Calculated properties

Q: What does HSE06 with spin-orbit coupling where it matters, averaged at 300 K, over all directions give for In2Cu2TeS3 (space group C2, #5)?
A: The HSE06 mean hole effective mass mh* is 0.82 m_e.

Q: What does HSE06 with spin-orbit coupling where it matters, averaged at 300 K, over all directions give for rocksalt PbS?
A: The HSE06 mean hole effective mass mh* is 0.10 m_e.
When it is measured, the hole mass is 0.1 m_e (halite, density-of-states).

Q: What does HSE06 with spin-orbit coupling where it matters, averaged at 300 K, over all directions give for SnMgAg2Te4 (space group I-42m, #121)?
A: The HSE06 mean hole effective mass mh* is 0.52 m_e.

Task: estimate the HSE06 with spin-orbit coupling where it matters, averaged at 300 K, over all directions result for stannite CdCu2SiTe4 (space group I-42m, #121).
Answer: HSE06 mean hole effective mass mh* 0.43 m_e

Q: What does HSE06 with spin-orbit coupling where it matters, averaged at 300 K, over all directions give for Sn2Hg3Ag4Se9 (space group Cm, #8) (carriers: holes)?
A: The HSE06 mean hole effective mass mh* is 0.48 m_e.

Q: What does HSE06 with spin-orbit coupling where it matters, averaged at 300 K, over all directions give for MgZn3Se4 (space group I-42m)?
A: The HSE06 mean hole effective mass mh* is 0.77 m_e.

Task: estimate the HSE06 with spin-orbit coupling where it matters, averaged at 300 K, over all directions result for ZnAgSmP2 (space group P3m1, #156) (remark: without spin-orbit coupling).
Answer: HSE06 mean hole effective mass mh* 0.26 m_e

Q: What does HSE06 with spin-orbit coupling where it matters, averaged at 300 K, over all directions give for GaAlAsP (space group I212121)?
A: The HSE06 mean hole effective mass mh* is 0.55 m_e.

Task: estimate the HSE06 with spin-orbit coupling where it matters, averaged at 300 K, over all directions result for CuAu-ordered GaSb0.5As0.5.
Answer: HSE06 mean hole effective mass mh* 0.29 m_e

Q: What does HSE06 with spin-orbit coupling where it matters, averaged at 300 K, over all directions give for Al2Cu2TeS3 (space group C2, #5)?
A: The HSE06 mean hole effective mass mh* is 0.93 m_e.

Task: estimate the HSE06 with spin-orbit coupling where it matters, averaged at 300 K, over all directions result for InCdAsS (space group R3m, #160).
Answer: HSE06 mean hole effective mass mh* 0.26 m_e

Q: What does HSE06 with spin-orbit coupling where it matters, averaged at 300 K, over all directions give for BeGeAsP (space group Cc, #9)?
A: The HSE06 mean hole effective mass mh* is 0.34 m_e.

Q: What does HSE06 with spin-orbit coupling where it matters, averaged at 300 K, over all directions give for In4CdAs4Se (space group Cm, #8) (carriers: holes)?
A: The HSE06 mean hole effective mass mh* is 0.54 m_e.

Q: What does HSE06 with spin-orbit coupling where it matters, averaged at 300 K, over all directions give for Ag2MgSiS4 (space group Pc) (carriers: holes)?
A: The HSE06 mean hole effective mass mh* is 1.52 m_e.

Q: What does HSE06 with spin-orbit coupling where it matters, averaged at 300 K, over all directions give for YAg3Te3 (space group R-3)?
A: The HSE06 mean hole effective mass mh* is 0.29 m_e.

Task: estimate the HSE06 with spin-orbit coupling where it matters, averaged at 300 K, over all directions result for AlHg2CuTe4 (space group Pmn21, #31).
Answer: HSE06 mean hole effective mass mh* 0.40 m_e

Q: What does HSE06 with spin-orbit coupling where it matters, averaged at 300 K, over all directions give for cubic Mg2Ge?
A: The HSE06 mean hole effective mass mh* is 0.42 m_e.
As measured, it has a hole mass of 0.31 m_e (CaF2 type, two degenerate upper valence bands, single value).

Q: What does HSE06 with spin-orbit coupling where it matters, averaged at 300 K, over all directions give for alpha-AgSbS2 (space group C2/c)?
A: The HSE06 mean hole effective mass mh* is 1.17 m_e.

Task: estimate the HSE06 with spin-orbit coupling where it matters, averaged at 300 K, over all directions result for CaP (space group P-62m, #189).
Answer: HSE06 mean hole effective mass mh* 0.52 m_e

Task: estimate the HSE06 with spin-orbit coupling where it matters, averaged at 300 K, over all directions result for ordered Mg0.25Cd0.75Se (space group P-43m, #215).
Answer: HSE06 mean hole effective mass mh* 0.86 m_e

Task: estimate the HSE06 with spin-orbit coupling where it matters, averaged at 300 K, over all directions result for Hf2ZrN4 (space group Cmcm).
Answer: HSE06 mean hole effective mass mh* 0.86 m_e

Task: estimate the HSE06 with spin-orbit coupling where it matters, averaged at 300 K, over all directions result for HgAg2GeSe2S2 (space group C2, #5).
Answer: HSE06 mean hole effective mass mh* 0.94 m_e

Q: What does HSE06 with spin-orbit coupling where it matters, averaged at 300 K, over all directions give for zincblende CdTe?
A: The HSE06 mean hole effective mass mh* is 0.52 m_e.
As measured, CdTe (F-43m) has a hole mass of 0.66 m_e (zincblende).

Q: What does HSE06 with spin-orbit coupling where it matters, averaged at 300 K, over all directions give for Al2ZnGeN4 (space group I-42m, #121)?
A: The HSE06 mean hole effective mass mh* is 1.14 m_e.

Q: What does HSE06 with spin-orbit coupling where it matters, averaged at 300 K, over all directions give for stannite GaZn2CuSe4?
A: The HSE06 mean hole effective mass mh* is 0.68 m_e.

Q: What does HSE06 with spin-orbit coupling where it matters, averaged at 300 K, over all directions give for Hg3TeS2 (space group C2) (carriers: holes)?
A: The HSE06 mean hole effective mass mh* is 0.66 m_e.

Q: What does HSE06 with spin-orbit coupling where it matters, averaged at 300 K, over all directions give for Ca3SnSe4 (space group P4/mmm)?
A: The HSE06 mean hole effective mass mh* is 0.10 m_e.

Task: estimate the HSE06 with spin-orbit coupling where it matters, averaged at 300 K, over all directions result for BeGeN2 (space group Pna21, #33).
Answer: HSE06 mean hole effective mass mh* 1.25 m_e

Q: What does HSE06 with spin-orbit coupling where it matters, averaged at 300 K, over all directions give for AlYBa2Te5 (space group Cmc21, #36)?
A: The HSE06 mean hole effective mass mh* is 0.55 m_e.

Q: What does HSE06 with spin-orbit coupling where it matters, averaged at 300 K, over all directions give for Sr4Ca3Co4SnP8O32 (space group P1, #1) (carriers: holes) (remark: without spin-orbit coupling)?
A: The HSE06 mean hole effective mass mh* is 21.16 m_e.

Q: What does HSE06 with spin-orbit coupling where it matters, averaged at 300 K, over all directions give for AgCuCdSiTe4 (space group I-4)?
A: The HSE06 mean hole effective mass mh* is 0.46 m_e.

Task: estimate the HSE06 with spin-orbit coupling where it matters, averaged at 300 K, over all directions result for FeSbSe (space group P21/c, #14).
Answer: HSE06 mean hole effective mass mh* 0.70 m_e